Task: estimate the LAK on r2SCAN geometries result for an O atom (bonded to 4 Zn; 3.74 Å from the defect) at an O vacancy (charge +2; the missing O was bonded to 1 In and 3 Zn; nearest metals In at 2.0 Å, Zn at 2.0 Å, Zn at 2.3 Å, Zn at 3.1 Å and Zn at 3.2 Å) in amorphous InGaZnO4 of low density (4.75 g/cm³) (remark: such values missed their lab check; a learned potential made the glass).
Answer: quadrupole coupling C_Q of ¹⁷O -2.00 MHz